Simulation summary

When Ag2 Cs3 F9 Pd1 [No. 164] is calculated with r2SCAN, the F 2p orbital occupancy per atom is 5.7 and the occupied F 2p band center relative to the valence band maximum is -3.92 eV.
We ran r2SCAN on YZn3 [Cmcm] and found that its CIE 1976 lightness is 83, its a* coordinate in CIELAB color space is 0.00, its yellowness (b*) is 7 and its chroma (C*_ab) is 7.
When TaCuZn2 [P4/mmm] is calculated with r2SCAN, the bulk elastic modulus is 153 GPa.
When Cu2 Gd1 Ge2 Lu1 [No. 156] is calculated with r2SCAN, the V/N is 19 Å³ per atom.